We ran r2SCAN meta-GGA on Ac2H2SeTe (space group P-3m1, #164) and found that its K0 is 63 GPa.

We ran PET-MAD-S 1.6 (machine-learned potential) on AgCdCuSe2SiTe2 (space group P1, #1) and found that its K0 is 51 GPa.